Calculated properties

With r2SCAN+rVV10, for the best-conducting or the mean polarisation, we obtain for Te$_{4}$Ti$_{5}$ [I4/m] (remark: above a zero of ε1 at 0.22 eV that is too damped to count) an energy of the lowest plasmon for the best-conducting or the mean polarisation of 18.05 eV.